Task: estimate the DFT (PBEsol) result for Nb4Ge2BC (space group P312).
Answer: density of states within about 0.4 eV of the Fermi energy 0.410 states/eV per atom